SrHfO3 (perovskite, 8 f.u. cell, 1 In in place of Hf, 1 F in place of O), most stable of the configurations tested, unstressed, P1 space group | r2SCAN+rVV10 (remark: not checked against measurements) | maximum atomic displacement of O relative to its ideal position: 0.56 Å | maximum atomic displacement of F relative to its ideal position: 0.53 Å
Ce1 O2 (Fm-3m), mode I cleavage on (311), structure prototype: CaF2 | DFT (r2SCAN) (remark: this method missed its lab check; the clean faces are a reconstruction, which may need heat to form; leaves out plastic flow and lattice trapping) | lowest mode-I Griffith critical stress intensity K_G among all crack-front directions: 0.78 MPa m^0.5 | Griffith fracture toughness K_Ic (max. over crack front orientations): 0.80 MPa m^0.5
C (Fd-3m), Be on C's site, charge +1, spin 3/2, about Td symmetry, nucleus: C with 3 C at 1.51 Å and 1 Be at 1.70 Å, 1.7 Å from the atom with the most spin, mean of 4 alike | hybrid DFT (HSE06) | smallest-magnitude principal value of the ¹³C hyperfine tensor: 4.21 MHz | principal ¹³C hyperfine coupling constant of intermediate magnitude: 4.21 MHz | principal ¹³C hyperfine coupling constant of largest magnitude: 40.2 MHz | core polarisation term of the ¹³C isotropic HFCC: -14.2 MHz
reaction in water of the HF2⁻ anion with the silicon nitride model compound Si(NH2)2(OH)-NHSiH3 to break the Si–N bond, 1 M etchant, no further explicit water, associative path | DLPNO-CCSD(T)/CBS//B3LYP-D4 plus ωB97M-V/SMD solvation (remark: this method missed its lab check; probably overstates the barrier, as another protonated group would leave first; with so few waters the barrier may be far off; ωB97M-V's Si-N barriers are far below those from measured etch rates) | Gibbs free energy barrier at 25 °C (largest rise from the reactants or any preceding minimum): 69.1 kJ mol⁻¹ | per-bond log10 TST rate (rate in s⁻¹) for 1 M etchant at T = 25 °C: 0.7
the gas-phase dissociation S(NEtMe)2⁺ → S(NEtMe)⁺ + NEtMe | ωB97M-V//ωB97X-D3(BJ) (remark: not checked against measurements) | D(0 K): 2.48 eV
near-interface oxygen vacancy in a-La2O3/a-SiO2, layer: amorphous SiO2, distance from interface 1: 3.3 Å, bonded atoms: 2 Si, Fermi level: VBM of a-La2O3, reference: O2 molecules | DFT (r2SCAN) (remark: one site in one model; not checked against measurements) | defect formation energy in charge state +2: 6.19 eV | defect formation energy in charge state +1: 6.49 eV | defect formation energy in charge state 0: 6.13 eV | defect formation energy in charge state -1: 9.64 eV
Hf1 O4 Zr1 (Pc), W(Hf)–Ga(Hf) pair, atomically ordered alloy, global-minimum geometry for each charge state q | DFT (r2SCAN) (remark: the supercell may bias an open shell's anisotropy; not checked against measurements) | dE_f/dε_∥ ((001) biaxial strain, tension positive, charge state -1, E_F = E_VBM): 48 meV/% | strain derivative of the defect formation energy under uniaxial tension along [100], charge state -1, Fermi level at the VBM: 18 meV/%
outward migration of fluorine at the Si/Ti-terminated (0001) surface of Ti5Si3, weakest-bound of 2 F adatoms per supercell (4.2 atoms/nm²), from its preferred site 2.15 to 4.3 Å below the surface to its preferred subsurface site in the top 2.15 Å, others still adsorbed | r2SCAN+rVV10 on rescaled rev-vdW-DF2 geometries (remark: not checked against measurements; the slab may have a lower magnetic state) | E_a (overall, without ZPE): 2.43 eV
amorphous Ta2O5 between TiN(001) electrodes with 5.2 more O per nm², interstitial H (2.4 Å into the amorphous Ta2O5 from the electrode's outer plane; nearest its centre are H at 0.0 Å, O at 1.0 Å and O at 2.3 Å) in a stack | PBEsol on r2SCAN geometries (remark: atoms' shifts narrowly missed their lab check; one small model of the interface) | defect-induced initial-state N 1s core-level shift for one atom 3.1 Å from the defect center: 0.07 eV | defect-induced initial-state O 1s core-level shift for one atom 3.1 Å from the defect center: -0.01 eV | defect-induced initial-state O 1s binding-energy shift averaged over 3 atoms 3.2 Å from the defect center: 0.02 eV | defect-induced initial-state Ti 2p core-level shift for one atom 3.2 Å from the defect center: 0.04 eV | defect-induced initial-state O 1s core-level shift for one atom 3.4 Å from the defect center: 0.02 eV | defect-induced initial-state O 1s core-level shift for one atom 3.5 Å from the defect center: 0.21 eV
reaction Ru(chd)(CO)3* → Ru(chd)(CO)2* + CO* on Ru(10-15) precovered with 11.8 H per nm², 1.69 nm² cell, chd: 1,3-cyclohexadiene | rev-vdW-DF2 (remark: this method missed its lab check on clean surfaces' barriers; an adsorbed state may be short-lived; no saddle, as the path falls straight to the products; the top lies below the separated reactants or products) | energy of the highest point on the proposed path relative to the adsorbed reactant: -0.09 eV
wurtzite AlN (P63mc), Ni on Al's site, charge -1, spin 1, about Cs symmetry, nucleus: Al with 4 N at 1.84 to 1.91 Å, 3.09 Å from the atom with the most spin, mean of 2 alike | hybrid DFT (HSE06) (remark: the isotropic part lacks core polarization) | ²⁷Al Fermi contact coupling A_iso: 5.32 MHz | ²⁷Al anisotropic hyperfine constant b (A∥ = a + 2b): 0.70 MHz
reconstructed adsorbate-free β-Si3N4(0001), one impact of a neutral 35 eV Ar atom, target at 0 K, bombarded at normal incidence, line of incidence 1.78 Å from N (0.8 Å below the surface) and 0.46 Å from Si (1.9 Å below), depth zero at the highest host atom, negative on the vacuum side | r2SCAN molecular dynamics (remark: one trajectory, not a mean) | increase in potential energy at t = 1 fs: -0.03 eV | increase in potential energy at t = 6 fs: 0.11 eV | increase in potential energy at t = 11 fs: 1.03 eV | increase in potential energy at t = 16.2 fs: 4.35 eV | increase in potential energy at t = 21.9 fs: 14.34 eV | increase in potential energy at t = 24.9 fs: 19.06 eV
Si–N bond cleavage in the silicon nitride cluster model Si(NHSiH3)(OH)2-NHSiH3 by F⁻ with NH4⁺ in aqueous solution, associative mechanism, 3 additional explicit waters, preformed etchant complex at 1 mol/L | ωB97M-V/C-PCM//B3LYP-D4 (remark: this method missed its lab check) | relative Gibbs energy of the post-reaction complex (25 °C, separated reactants as zero): -5.4 kJ mol⁻¹
RuF5(a) → RuF4(a) + F(a) on RuAl(110)-Al/Ru | harmonic transition-state theory on optB88-vdW//rev-vdW-DF2 (remark: the same calculation in rev-vdW-DF2 missed its lab check on barriers; it probably has a faster way to split; further bonds break past the saddle) | log10 of the forward rate constant in s⁻¹ at 200 °C: 12.7 | log10 of the forward rate constant in s⁻¹ at 300 °C: 12.9 | log10 of the forward rate constant in s⁻¹ at 400 °C: 13.0 | log10 of the backward rate constant in site⁻¹ s⁻¹ at 300 °C and unit coverages: 3.3 | log10 of the reactive uptake coefficient per gas-surface collision at T = 300 °C: 0.0
antipolar orthorhombic (Pbca) HfO2 with La on 12.5% of the cation sites, Si on 6.25% of the cation sites and compensating vacancies on 3.12% of the O sites, stress-free, one quasi-random Hf26La4Si2O62 cell | HSE06 on r2SCAN+rVV10 geometries (remark: not checked against measurements) | highest occupied energy level vs. that of the polar Pca2_1 polymorph, aligned on the anions: -0.01 eV | CBM position referenced to the CBM of the polar Pca21 phase, using anion alignment: -0.12 eV
monoclinic HfO2(001) between Ti3AlC(001) electrodes, C atom (bonded to 1 Si at 1.99 Å and 5 Ti at 2.01 to 2.10 Å; bonded to the added Si; 2.0 Å into the electrode from the electrode's outer plane) at Si on Ti's site (in the electrode's outer plane) in a stack | LAK ΔSCF on r2SCAN geometries (remark: atoms' shifts narrowly missed their lab check; one small model of the interface; atoms move off their sites; the stack's own moments are left out) | C 1s core-electron binding energy (CEBE) from the Fermi level, with one-line calibration to experiment: 282.35 eV | E_B(C 1s) − mean E_B(C 1s, defect-free electrode interior): 0.34 eV